aqueous cleavage of the Si-O bond of Si(OSi(OH)3)F2-OSi(OH)3 (a cluster model of SiO2) by acid hydrolysis with H3O⁺, 3 additional explicit water molecules, 1 M etchant, associative mechanism
functional: r2SCAN-D4/SMD//B3LYP-D4
remark: this method missed its lab check; probably too high, as the hydronium must stay beside the bond
activation free energy at 25 °C (largest rise from the reactants or any earlier minimum): 71.3 kJ/mol
base-10 logarithm of the per-bond Eyring rate in s⁻¹ at 25 °C and an etchant concentration of 1 mol L⁻¹: 0.3

α-MoTe₂, Be-for-Mo substitution (Be_Mo)
functional: r2SCAN+rVV10
remark: this charge state isn't settled
nearest-neighbour Be–Te distance, charge state -1: 2.54 angstrom
magnitude of the Be displacement from its lattice site for defect charge -1: 1.34 angstrom

clean (110) surface of GaAs, recoil ejection of Ga from the surface, gallium at a depth of 0.66 Å from the slab's highest atom, attached through 3 Ga–As bonds, recoiling perpendicularly outward, 0 K, 1.35 nm² cell
functional: r2SCAN+rVV10 on r2SCAN geometries
remark: not checked against measurements
neutral Ga removal energy at frozen geometry: 5.96 eV

NiCp2 adsorbed on bare monoclinic HfO2(-111), coverage 0.76 per nm², intact
functional: rev-vdW-DF2//r2SCAN+rVV10
remark: not checked against measurements
E_ad (negative values indicate attraction to the surface): -0.84 eV

Os₂Al₃ (I4/mmm)
functional: PBEsol on rescaled r2SCAN geometries
remark: not checked against measurements
ballistic conductance per cross-sectional area of the bulk crystal for [100] transport at 300 K: 0.558 ×10¹⁵ S/m²

amorphous gallium zinc oxide with an atomic Ga:Zn ratio of 1:2, O atom (of a hydroxyl; neighbours Zn at 1.96 Å (which has 4 O), Zn at 2.02 Å (4 O), Zn at 2.27 Å (4 O); H at 0.990 Å; 0.99 Å from the defect) at interstitial H (charge +1; as a hydroxyl; nearest metals Zn at 2.3 Å, Zn at 2.5 Å, Ga at 2.6 Å, Zn at 2.8 Å and Ga at 2.9 Å)
functional: r²SCAN
remark: such values missed their lab check; a learned potential made the glass; includes a lasting rearrangement of the glass
NQCC C_Q for ¹⁷O: -4.20 MHz
quadrupole asymmetry parameter η: 0.22

cubic Y2O3 (Ia-3), vacancy of O next to interstitial H, charge -1, C1 symmetry, local vibrational mode: the 3rd highest of 3
functional: r²SCAN
harmonic frequency shift on replacing the defect's hydrogen with deuterium: -279.5 cm-1
H/D wavenumber ratio in the harmonic approximation on deuteration of the defect: 1.377

bare (0001) face of beta-Si₃N₄, F atom (bonded to C; one of 6 alike) of intact adsorbed hexafluoroacetylacetone (enol), adsorbed at a surface density of 0.67 × 10¹⁴ per cm²
functional: r2SCAN ΔSCF on r2SCAN+rVV10 geometries
remark: its lab check passed, but had no case like this; the surface is metastable, as it has a lower form; at best metastable, as a reacted form is lower
F 1s binding energy (referenced to the vacuum level of the adsorbate-free surface, calibrated to one measured line): 693.51 eV

(101)-oriented alpha-cristobalite SiO₂ with 4.9 Q3 Si-OH surface sites per nm², band of the O-H stretch of weakly hydrogen-bonded OH bonded to Ga and Si (one mode per cell) at the reacting site before the step Ga-O-H* + HfCl4 → Ga-O-HfCl3* + HCl (earlier: GaMe3 binds at O-H and loses Me as CH4, then H2O replaces the grafted group's Me with OH, releasing CH4 (twice)), 1.6 nm² per periodic cell
functional: r2SCAN+rVV10
remark: such values missed their lab check in r2SCAN+rVV10; rough for a hydrogen-bonded group
anharmonic vibrational frequency in the Morse approximation: 3453 cm-1

amorphous indium zinc oxide with an atomic In:Zn ratio of 1:2, Zn atom (bonded to 4 O at 1.96 to 2.02 Å), defect-free, melt-quenched sample 6
functional: r2SCAN with semicore states
remark: such values missed their lab check; a learned potential made the glass
C_Q(⁶⁷Zn): 28.8 MHz

hydroxyl-terminated α-Al₂O₃(0001) at a bridging OH coverage of 15.3 nm⁻², C atom (in a molecule with no bond to the surface; bonded to 3 H and N; one of 4 alike) of intact adsorbed Mo(NtBu)2(NMe2)2, adsorbed at a surface density of 0.73 × 10¹⁴ per cm²
functional: PBEsol ΔSCF on r2SCAN+rVV10 geometries
remark: not checked against measurements
C 1s binding energy shift with respect to C bonded to 3 H and N in vapour-phase Mo(NtBu)2(NMe2)2: -0.92 eV

the gas-phase protolysis Pt(MeCp)(CH3)3 + HBr → Pt(MeCp)(CH3)2Br + CH4
functional: r2SCAN-D4//ωB97X-D3(BJ)
remark: the same calculation in ωB97M-V missed its lab check on activation energies
singlet TS enthalpy at 298 K with respect to the isolated reactants (step 2 of 2): 74.5 kJ/mol

perovskite BaTiO₃ with 1 Sc substituting for Ti and 1 H interstitial per 8 formula units, most stable configuration found, fully relaxed, P1 symmetry, pseudocubic a ≤ b ≤ c, clamped single-domain values at 0 K
functional: PBEsol
remark: the same calculation in r2SCAN+rVV10 missed its lab check; seems to include a switch that may be irreversible; the cell is polar, so this may be a frozen ferroelectric's response
differential permittivity along a averaged over fields from −1 to +1 MV/cm: 143
polarization change ΔP along a under 1 MV/cm applied in the dielectrically stiffer sense: 5.53 μC/cm2
energy storage density at 1 MV/cm along the a axis, in the stiffer sense: 2.71 J/cm³
induced polarization along the a axis at 1 MV/cm for the softer field polarity: 19.64 μC/cm2
energy storage density at 1 MV/cm along the a axis, in the softer sense: 8.08 J/cm³

Pd2Al3 (P-3m1), free-standing 0.84 nm thick (11-20) film, 4 atomic layers
functional: PBEsol on rescaled r2SCAN geometries
g(E_F), electronic density of states per atom at the Fermi level: 0.383 states/(eV atom)

Rh(acac)(CO)2 adsorbed on Rh(111) precovered with 15.9 Zn per nm², 1.57 nm² cell, acac: acetylacetonate
functional: r2SCAN+rVV10//rev-vdW-DF2
remark: the same calculation in rev-vdW-DF2 missed its lab check on clean surfaces; the slab's lower magnetic state isn't used
adsorption energy, with more negative values meaning stronger binding: -1.14 eV

Ruddlesden-Popper Ba4Hf3O10, (001) film at -2% biaxial strain, space group Cmce
functional: PBEsol
remark: not checked against measurements
computed band gap E_g: 3.74 eV

second transition state in the aqueous cleavage of the Si-H bond of Si(OSiH3)2(SiH3)-H (a cluster model of silicon's native oxide) by water (helped by H3PO4), 3 further explicit waters, etchant at 1 mol/L, associative path; at this point: Si-H breaks and H transfer
functional: ωB97M-V/SMD//B3LYP-D4
Si(central)–H(leaving) Wiberg index: 0.39
central Si atomic charge (IAO): 1.36 e
leaving-hydrogen IAO charge: -0.30 e

c-In₂O₃, Te-for-O substitution (Te_O), spin-polarized, total moment 1 μB at charge state +3 and 0 μB at charge state +2, not the lowest-energy structure but a metastable one at charge state +3
functional: r²SCAN
remark: it has rearranged away from the named sites; one charge is never the lowest (negative U); the host also self-traps holes; such energies were too low in their lab check
vertical photoionisation energy for hole release from charge state +3: 1.07 eV

Ga dangling bond (backed by two As and one O) with Ge in place of the Ga near the interface of Al2O3 on cation-terminated In0.5Ga0.5As(001), depth 0.4 Å in In₀.₅Ga₀.₅As from interface 1, upper cation-terminated In₀.₅Ga₀.₅As(001)/Al₂O₃ interface
functional: r²SCAN
remark: one site in one model; not checked against measurements
passivation reaction energy (negative if exothermic) exchanging atoms with Ge and α-Ga (Fermi level at mid-gap of In0.5Ga0.5As): 0.64 eV

GaP, Mg–H defect pair (Mg_Ga–Hᵢ), Q = -1, S = 1/2, point group ~Cs
functional: PBEsol on HSE06 geometries
remark: this charge is never the stable one
integrated spin density summed over all Ga sites: 0.38 electrons
integrated spin density summed over all H sites: 0.18 electrons
integrated spin density summed over all Mg sites: 0.03 electrons
integrated spin density summed over all P sites: 0.41 electrons

the reaction MoOCl4* → MoOCl3* + Cl* on Si-terminated tetragonal MoSi2(112) precovered with 5.6 I per nm², 1.24 nm² cell
functional: RPBE//rev-vdW-DF2
remark: the surface itself rearranges; the layer rearranges into a higher form than its reference, and a lower one may exist; the search may have missed a lower arrangement of the layer; it binds differently on the clean surface
difference in gas-referenced transition-state energy between the covered and clean surfaces (covered − clean): 2.32 eV

tetragonal P4mm PbTiO₃(001) ferroelectric capacitor with Pt(001) electrodes under short-circuit boundary conditions, N = 17 cation planes, PbO-terminated, fcc Pt with the film's in-plane lattice constant, sharp-interface single-domain model, Ba on all terminal cation sites of the top interface, P oriented from the top interface toward the bottom
functional: TASK on r2SCAN+rVV10 geometries
remark: not checked against measurements
out-of-plane electric field E_z inside the film (negative if antiparallel to P): -2.2 MV/cm

Co monomer at a close-packed step on Pd(100)
functional: transition-state theory on r2SCAN+rVV10 with PBEsol's prefactor
remark: this method missed its lab check on barriers; the slab's magnetism may be an artefact
Γ_edge per path for hops along the step foot at 25 °C: 280 s⁻¹
Γ_edge per path for hops along the step foot at 100 °C: 33000 s⁻¹
Γ_edge per path for hops along the step foot at 250 °C: 7.6e+06 s⁻¹
Γ_edge per path for hops along the step foot at 400 °C: 1.5e+08 s⁻¹

amorphous In-Zn oxide (In:Zn = 1:1), In atom (bonded to 6 O; 3.54 Å from the defect) at interstitial H (charge -1; as H on metal; nearest metals Zn at 1.7 Å, Zn at 1.8 Å, Zn at 2.8 Å, Zn at 3.1 Å and In at 3.5 Å)
functional: LAK on r2SCAN geometries
remark: such values missed their lab check, which had only other elements; a learned potential made the glass; usually not the lowest form at this charge
C_Q(¹¹⁵In): -126 MHz

bare Al(111) substrate, ordered monolayer of the phosphonic acid C18H39O3P (R-PO(OH)2 → RPO3H* + ½ H2, R = octadecyl), 4.84 molecules per square nanometre, with 1 in the computational cell
functional: optB88-vdW on rev-vdW-DF2 geometries
remark: not checked against measurements; noisy by about 0.05 eV
work function of the bare surface: 4.26 eV

monoclinic ZrO₂, Hf interstitial (Hfᵢ), at the energy minimum of the migration path
functional: HSE06
remark: a rival form or path lies close; not checked against measurements
lowest principal value of the force dipole tensor at defect charge q = +2, Fermi level at the top of the valence band (positive when it dilates the crystal): 10.1 eV
P_2 (principal elastic dipole components ordered P_1 ≤ P_2 ≤ P_3, positive = expansive), q = +2, E_F = E_VBM: 23.5 eV
largest elastic dipole eigenvalue at charge +2, Fermi energy at the valence-band maximum (positive if the lattice expands): 25.5 eV

the aqueous cleavage of the Si-N bond of Si(NHSiH3)2F-NHSiH3 (a cluster model of silicon nitride) by water (helped by H3PO4), 3 further explicit waters, etchant at 1 mol/L, associative path
functional: LC-ωPBE-D3(BJ)/SMD//B3LYP-D4
remark: this method missed its lab check; the change with temperature is unreliable; ωB97M-V's Si-N barriers are far below those from measured etch rates
base-10 logarithm of the per-bond Eyring rate in s⁻¹ at 80 °C and an etchant concentration of 1 mol L⁻¹: 2.5

gas-phase reaction Ni(PF3)3 → Ni(PF3)2 + PF3
functional: a collision-limit estimate on PBE0-D3(BJ)
remark: not checked against measurements
upper limit of log10 k∞ (k∞ in s⁻¹) at 200 °C: 1.9
upper limit of log10 k∞ (k∞ in s⁻¹) at 300 °C: 4.9
upper limit of log10 k∞ (k∞ in s⁻¹) at 400 °C: 6.9

amorphous InGaZnO4, O atom (bonded to 2 In, 1 Ga and 1 Zn; 3.11 Å from the defect) at an O vacancy with one H 2.3 Å away (charge -1; as H on metal; the missing O was bonded to 3 In and 1 Ga; the metals nearest to the vacant site are In at 1.9 Å, In at 1.9 Å, Ga at 2.1 Å, In at 2.6 Å and Ga at 3.6 Å)
functional: r²SCAN
remark: such values missed their lab check; a learned potential made the glass; it may ionize in a larger cell; metals trap two of the electrons, and in HSE06 such forms are almost never as stable as charge +1; the sign means little, as η is near 1
NQCC C_Q for ¹⁷O: -1.02 MHz
quadrupole asymmetry parameter η: 1

first transition state for cleavage of the Ge–O bond in the GeO₂ cluster model Ge(OH)₃-OGe(OH)₃ by HF₂⁻ in aqueous solution, 1 further explicit water, etchant at 1 mol/L, associative path; at this point: Ge-F forms
functional: ωB97M-V/SMD//B3LYP-D4
Ge(central)–O(leaving) Wiberg index: 0.72
central Ge atomic charge (IAO): 1.76 e
leaving-oxygen IAO charge: -0.94 e
Wiberg bond order (WBO) of the forming germanium–fluorine bond: 0.16

clean (110) face of AlSb, reaction Ga(C2H5)3(g) → Ga(C2H5)2* + C2H5* (dissociative adsorption; Ga(C2H5)2 goes to the Sb atom and C2H5 to the Al atom) at two bonded surface atoms (bare Al and bare Sb), in-plane supercell area 1.61 nm²
functional: RPBE//r2SCAN+rVV10
remark: r2SCAN+rVV10 missed its lab check on barriers
activation barrier relative to the adsorbed state: -0.04 eV
relative energy of the transition state (zero = separated reactants): 0.20 eV
reverse barrier: 0.66 eV
overall activation energy, largest rise from any state to a later one: 0.24 eV

layered hexagonal (held flat) AlN with Ca on 16.7% of the cation sites and Si on 16.7% of the cation sites, clamped to the wurtzite phase's (0001) plane at -2% biaxial strain, one quasi-random Al32Ca8Si8N48 cell
functional: r2SCAN+rVV10
effective coordination number of Al: 3.5
mean interatomic distance from Al to its bonded neighbors: 1.832 angstrom
effective coordination number of Ca: 4.4
mean interatomic distance from Ca to its bonded neighbors: 2.255 angstrom
effective coordination number of Si: 3.6
mean interatomic distance from Si to its bonded neighbors: 1.726 angstrom